Simulation summary

HSE06@PBE predicts that the (11-20) surface plane of gallium aluminum arsenide (Ga2AlAs3) in P3m1 (10.2 Å film) has an ionization potential (IP) of 5.46 eV.

r2SCAN+D4 predicts that an ultrathin sheet of AsPS3 in P21/c (2 layers) has an ionization potential (IP) of 5.94 eV.